DFT results

h-boron nitride, under +2.25% shear between [11-20] and [1-100]; optB88-vdW; lowest zone-centre optic mode frequency (negative when imaginary) 57.46 cm-1
zirconium(IV) telluride, isolated sheet; HSE06@PBE; EA 4.80 eV
3C-SiC (F-43m), +1.5% biaxial strain in the (110) plane; GW (G0W0 from PBE); calculated direct band gap 5.313 eV; vs measured: unstrained SiC (3C, F-43m): smallest direct gap 6.0 eV (298 K)
hexagonal diamond elemental silicon (P6_3/mmc, hexagonal), (10-10) plane strained biaxially by +1%, remaining dimensions unchanged; DFT-PBE; electron effective mass m* 0.28 m0; vs measured: unstrained Si (phase not stated): electron mass 0.19 m_e (light electrons (smaller of two masses))
tetragonal AgCu2AuSn2 (I4mm, tetragonal), (100) plane strained biaxially by +2%, remaining dimensions unchanged; PET-MAD-S 1.6 (machine-learned potential); total energy per atom referenced to zero strain 8.910 meV atom⁻¹; mean biaxial stress (tension positive) 3.675 GPa
Ti2PbSi (Pmn21); DFT-PBE; formation energy from the elements -0.15 eV/atom
Hf2Al3C4 (P63/mmc), +3.6% shear strain between [0001] and [1-100]; DFT-r2SCAN; ⟨dNN⟩ 2.086 Å; minimum first-shell distance around Al 1.919 Å; longest Al bond length in the first coordination shell 2.059 Å
monoclinic SnWO5 (Pm, monoclinic), ε_biax = +0.75% in the (010) plane; PBE0@PBE; calculated E_gap 3.03 eV